Crystal; Symmetry; System; Method; Remark; Surface energy per unit area [J/m^2]
Y4Ag2ZnAl; R-3m; (10-10) surface, 5.8 Å film; r²SCAN+SOC; doubtful: it includes the strain energy of another functional's geometry; 1.23